{"compound": "NbS2", "space_group": "P63/mmc", "method": "GFN1-xTB (tight binding)", "lowest ω_opt(Γ) (< 0 if imaginary) [1/cm]": -30.33}
{"compound": "ordered In0.5Ga0.5Te", "space_group": "P-6m2", "method": "PET-OMat-S+D3(BJ) (machine-learned potential)", "lowest ω_opt(Γ) (< 0 if imaginary) [1/cm]": 19.36}
{"compound": "InTe", "space_group": "P-6m2", "system": "+1.5% biaxial strain in the (0001) plane, other dimensions held", "method": "PBE+D3(BJ)", "lowest ω_opt(Γ) (< 0 if imaginary) [1/cm]": 18.32}
{"compound": "TiO2-II", "method": "GFN1-xTB (tight binding)", "lowest ω_opt(Γ) (< 0 if imaginary) [1/cm]": 138.6}
{"compound": "Zn2InGaAl2O8", "space_group": "Pm", "method": "MACE-MPA-0 (machine-learned potential)", "lowest ω_opt(Γ) (< 0 if imaginary) [1/cm]": 90.89}
{"compound": "AuPdGa2", "space_group": "Fm-3m", "method": "MACE-MPA-0 (machine-learned potential)", "lowest ω_opt(Γ) (< 0 if imaginary) [1/cm]": 56.82}
{"compound": "Sb2Te3", "space_group": "R-3m", "system": "-0.5% biaxial strain in the (0001) plane", "method": "PBE+D3(BJ)", "lowest ω_opt(Γ) (< 0 if imaginary) [1/cm]": 51.97}
{"compound": "rutile-type WO2", "method": "DFT (LDA)", "lowest ω_opt(Γ) (< 0 if imaginary) [1/cm]": 128.7}